2H-aluminum nitride, missing nitrogen atom next to a carbon substitutional on nitrogen, Cs geometry, charge q = +1; DFT (r2SCAN); mean distance from C to 3 Al neighbours (for the defect's C): 1.886 Å; net spin moment: 1 μB
α-alumina (No. 167), fluorine substitutional on oxygen next to a carbon substitutional on oxygen, C1-symmetric defect with net charge -3; HSE06 at r2SCAN's lattice; mean distance from C to 3 Al neighbours (for the defect's C, 80-site cell, one k-point): 1.909 Å; bond length F-Al (the shortest at the defect, 80-site cell, one k-point): 1.782 Å